Relaxed structures from a DFT study of CoCp2 adsorbed on GaN(0001), with NH2 on three in four of the top Ga atoms and NH3 on the rest

They can include metastable forms and reference structures, such as a clean host or a free molecule. Learned potentials proposed many of the starting structures, and made any amorphous part.

A slab (C10CoGa48H46N60, net moment 1 μB), relaxed in r2SCAN+rVV10 with the first 57 atoms held:
165
Lattice="11.0056 0 0 -5.5028 9.5311 0 0 0 33" pbc="T T F"
H 1.828 0.011 5
H -0.904 1.588 5
H 1.828 3.165 5
H 7.331 3.188 5
H 4.598 4.766 5
H 7.33 6.342 5
H 1.827 6.365 5
H -0.904 7.942 5
H 1.828 9.52 5
N 7.339 0.003 6.02
N 4.586 1.588 5.954
N 10.085 1.588 6.02
N 1.836 3.18 6.02
N 7.339 3.174 6.02
N -0.917 4.766 5.954
N 4.582 4.766 6.02
N -3.667 6.357 6.02
N 1.836 6.351 6.02
N -0.921 7.942 6.02
N 4.586 7.943 5.954
N -3.667 9.528 6.02
Ga 3.708 0.068 6.603
Ga 0.917 1.588 6.64
Ga 6.341 1.589 6.604
Ga 3.708 3.109 6.603
Ga -1.795 3.245 6.604
Ga 0.839 4.766 6.603
Ga 6.42 4.766 6.64
Ga -1.795 6.286 6.603
Ga 3.708 6.422 6.603
Ga 0.917 7.943 6.64
Ga 6.342 7.943 6.603
Ga 3.708 9.463 6.604
N 3.668 0 8.56
N 9.171 0 8.56
N 0.917 1.589 8.56
N 6.42 1.589 8.56
N -1.834 3.177 8.56
N 3.668 3.177 8.56
N 0.917 4.766 8.56
N 6.42 4.766 8.56
N -1.834 6.354 8.56
N 3.668 6.354 8.56
N -4.586 7.943 8.56
N 0.917 7.943 8.56
Ga 1.834 0 9.198
Ga 7.337 0 9.198
Ga -0.917 1.589 9.198
Ga 4.586 1.589 9.198
Ga 1.834 3.177 9.198
Ga 7.337 3.177 9.198
Ga -0.917 4.766 9.198
Ga 4.586 4.766 9.198
Ga -3.668 6.354 9.198
Ga 1.834 6.354 9.198
Ga -0.917 7.943 9.198
Ga 4.586 7.943 9.198
N 1.832 0.004 11.139
N -0.912 1.59 11.139
N 4.586 1.589 11.147
N 1.833 3.172 11.14
N 7.333 3.18 11.139
N -0.917 4.766 11.145
N 4.59 4.766 11.139
N 7.336 6.349 11.139
N 1.831 6.358 11.139
N -0.912 7.944 11.139
N 4.586 7.943 11.146
N 1.833 9.527 11.139
Ga 9.169 0.006 11.783
Ga 0.917 1.588 11.804
Ga 6.426 1.587 11.784
Ga 3.667 3.183 11.784
Ga 9.167 3.173 11.782
Ga 0.923 4.764 11.782
Ga 6.419 4.766 11.804
Ga 3.665 6.35 11.783
Ga -1.836 6.36 11.782
Ga -4.58 7.942 11.783
Ga 0.917 7.943 11.804
Ga -1.838 9.527 11.784
N 9.17 0.01 13.725
N 0.918 1.588 13.745
N 6.428 1.585 13.729
N 3.668 3.186 13.729
N 9.164 3.173 13.725
N 0.925 4.761 13.725
N 6.419 4.765 13.745
N 3.662 6.348 13.725
N -1.834 6.363 13.725
N -4.576 7.939 13.725
N 0.917 7.944 13.746
N -1.841 9.526 13.729
Ga 4.586 1.589 14.285
Ga -0.917 4.766 14.282
Ga 4.586 7.943 14.285
Ga 1.831 0.002 14.402
Ga -0.914 1.59 14.397
Ga 1.832 3.173 14.399
Ga 7.335 3.18 14.399
Ga 4.588 4.768 14.403
Ga 1.832 6.356 14.397
Ga 7.337 6.35 14.397
Ga -0.913 7.943 14.399
Ga 1.835 9.527 14.403
N 7.274 0.019 16.323
N 1.885 0.053 16.321
N 10.106 1.528 16.312
N 4.586 1.589 16.287
N 1.764 3.197 16.319
N 7.389 3.227 16.319
N 4.606 4.699 16.323
N -0.917 4.765 16.284
N 1.877 6.404 16.312
N 7.274 6.366 16.312
N -0.9 7.874 16.319
N 4.588 7.943 16.267
H 3.736 1.104 16.606
H 5.432 1.096 16.607
H -0.116 2.083 16.649
H 4.59 2.568 16.606
H -1.766 4.277 16.603
H -0.07 4.273 16.602
H 7.37 5.41 16.648
H -0.915 5.744 16.603
H 1 6.8 16.646
H 3.746 7.463 16.611
H 5.426 7.453 16.608
H 4.596 8.913 16.61
H 1.008 0.448 16.657
H 8.118 0.457 16.684
H 9.302 2.03 16.682
H 1.858 2.24 16.653
H 7.353 2.277 16.682
H 2.602 3.643 16.684
H 6.515 3.627 16.653
H 3.806 5.207 16.693
H 5.388 5.262 16.654
H 1.852 5.459 16.685
H -2.899 6.818 16.681
H -1.704 8.381 16.682
H -0.116 8.43 16.654
H -3.656 8.638 16.694
H 1.865 8.592 16.659
H 0.385 0.444 19.303
C 5.354 9.038 19.318
H 8.715 0.146 19.446
H 4.977 5.707 19.415
C 4.851 6.779 19.392
H 2.639 7.044 19.406
H -4.03 7.512 19.363
C 3.626 7.477 19.377
C 5.921 7.747 19.366
C 3.936 8.876 19.418
Co 4.772 8.003 21.074
H 8.823 0.211 22.725
H 0.5 0.456 22.744
H -3.97 7.504 22.69
C 5.987 7.759 22.735
C 4.028 8.928 22.747
H 5.001 5.74 22.768
C 4.899 6.814 22.781
H 2.696 7.124 22.843
C 3.693 7.537 22.832
C 5.449 9.063 22.782

A slab (C10CoGa48H46N60, net moment 1 μB), relaxed in r2SCAN+rVV10 with the first 57 atoms held:
165
Lattice="11.0056 0 0 -5.5028 9.5311 0 0 0 33" pbc="T T F"
H 1.828 0.011 5
H -0.904 1.588 5
H 1.828 3.165 5
H 7.331 3.188 5
H 4.598 4.766 5
H 7.33 6.342 5
H 1.827 6.365 5
H -0.904 7.942 5
H 1.828 9.52 5
N 7.339 0.003 6.02
N 4.586 1.588 5.954
N 10.085 1.588 6.02
N 1.836 3.18 6.02
N 7.339 3.174 6.02
N -0.917 4.766 5.954
N 4.582 4.766 6.02
N -3.667 6.357 6.02
N 1.836 6.351 6.02
N -0.921 7.942 6.02
N 4.586 7.943 5.954
N -3.667 9.528 6.02
Ga 3.708 0.068 6.603
Ga 0.917 1.588 6.64
Ga 6.341 1.589 6.604
Ga 3.708 3.109 6.603
Ga -1.795 3.245 6.604
Ga 0.839 4.766 6.603
Ga 6.42 4.766 6.64
Ga -1.795 6.286 6.603
Ga 3.708 6.422 6.603
Ga 0.917 7.943 6.64
Ga 6.342 7.943 6.603
Ga 3.708 9.463 6.604
N 3.668 0 8.56
N 9.171 0 8.56
N 0.917 1.589 8.56
N 6.42 1.589 8.56
N -1.834 3.177 8.56
N 3.668 3.177 8.56
N 0.917 4.766 8.56
N 6.42 4.766 8.56
N -1.834 6.354 8.56
N 3.668 6.354 8.56
N -4.586 7.943 8.56
N 0.917 7.943 8.56
Ga 1.834 0 9.198
Ga 7.337 0 9.198
Ga -0.917 1.589 9.198
Ga 4.586 1.589 9.198
Ga 1.834 3.177 9.198
Ga 7.337 3.177 9.198
Ga -0.917 4.766 9.198
Ga 4.586 4.766 9.198
Ga -3.668 6.354 9.198
Ga 1.834 6.354 9.198
Ga -0.917 7.943 9.198
Ga 4.586 7.943 9.198
N 1.835 0.003 11.144
N -0.912 1.585 11.137
N 4.586 1.587 11.146
N 1.83 3.172 11.136
N 7.337 3.183 11.137
N -0.919 4.766 11.146
N 4.592 4.765 11.136
N 1.832 6.36 11.136
N 7.333 6.354 11.144
N -0.915 7.94 11.144
N 4.587 7.944 11.147
N 1.83 9.528 11.137
Ga 9.165 0.005 11.783
Ga 0.916 1.588 11.804
Ga 6.427 1.592 11.781
Ga 3.665 3.183 11.776
Ga 9.171 3.169 11.781
Ga 0.923 4.767 11.777
Ga 6.421 4.766 11.804
Ga 3.666 6.348 11.778
Ga -1.84 6.357 11.791
Ga -4.581 7.946 11.792
Ga 0.917 7.943 11.804
Ga -1.833 9.526 11.789
N 9.156 0.005 13.725
N 0.916 1.586 13.744
N 6.432 1.598 13.722
N 3.662 3.186 13.714
N 9.175 3.161 13.722
N 0.928 4.768 13.714
N 6.422 4.766 13.743
N 3.664 6.345 13.717
N -1.846 6.352 13.744
N 0.915 7.943 13.743
N -4.584 7.953 13.747
N -1.826 9.526 13.742
Ga 4.592 1.603 14.282
Ga -0.909 4.756 14.283
Ga 4.571 7.941 14.284
Ga 1.845 0.015 14.403
Ga 7.322 0.002 14.398
Ga 10.093 1.576 14.401
Ga 1.831 3.18 14.392
Ga 7.346 3.186 14.397
Ga 4.585 4.762 14.394
Ga 1.836 6.355 14.397
Ga 7.32 6.354 14.407
Ga -0.912 7.929 14.402
N 7.188 0.073 16.316
N 1.998 0.159 16.308
N 10.104 1.42 16.319
N 4.643 1.696 16.275
N 1.74 3.19 16.305
N 7.476 3.259 16.311
N -0.859 4.649 16.26
N 4.614 4.671 16.309
N 1.896 6.427 16.312
N 7.123 6.4 16.311
N -0.836 7.755 16.299
N 4.468 7.936 16.278
H 4.686 2.7 16.537
H -0.016 4.104 16.528
H 3.576 7.474 16.541
H 5.484 1.183 16.587
H 3.784 1.278 16.643
H 1.855 2.212 16.583
H -1.719 4.175 16.582
H 5.41 5.25 16.59
H 0.991 6.827 16.582
H 5.258 7.398 16.646
H 4.494 8.921 16.591
H 8.056 0.441 16.697
H -0.066 1.873 16.678
H 9.351 1.988 16.7
H 7.346 2.326 16.694
H 2.562 3.643 16.695
H 6.687 3.78 16.681
H 3.816 5.172 16.692
H 1.855 5.489 16.703
H -0.786 5.577 16.679
H -3.635 7.306 16.69
H -1.69 7.442 16.741
H 1.655 8.653 16.675
H -2.838 9.026 16.684
H 1.132 0.072 16.83
H 7.649 5.704 16.831
H -0.474 8.545 16.821
C -1.824 6.217 19.298
H -2.43 7.111 19.279
H 1.044 4.453 19.415
H 7.68 4.575 19.358
C 0.028 4.813 19.382
C -2.294 4.892 19.354
C -0.386 6.172 19.381
H 0.268 7.032 19.375
H -1.185 2.945 19.509
C -1.148 4.023 19.451
Co -1.159 5.292 21.072
H 7.601 4.728 22.729
C -0.459 6.304 22.72
C -1.896 6.361 22.727
H 0.199 7.159 22.674
H -2.493 7.257 22.658
H -1.272 3.083 22.81
C -1.23 4.162 22.794
C -2.372 5.039 22.761
H 0.961 4.585 22.88
C -0.054 4.949 22.855

The free adsorbate (C10CoH10, net moment 1 μB), relaxed in r2SCAN+rVV10:
21
C10CoH10
Co 0.002 0.002 0
C -1.145 -0.27 -1.745
C -0.171 -1.278 -1.653
C 1.12 -0.641 -1.609
C 0.94 0.757 -1.751
C -0.46 0.995 -1.74
H -2.214 -0.408 -1.755
H -0.352 -2.339 -1.584
H 2.066 -1.154 -1.526
H 1.716 1.506 -1.751
H -0.937 1.963 -1.778
C -0.207 -1.114 1.759
C 1.044 -0.397 1.738
C 0.768 0.99 1.717
C -0.643 1.128 1.593
C -1.247 -0.171 1.692
H -0.314 -2.187 1.79
H 2.023 -0.849 1.768
H 1.493 1.787 1.686
H -1.179 2.061 1.499
H -2.303 -0.383 1.65
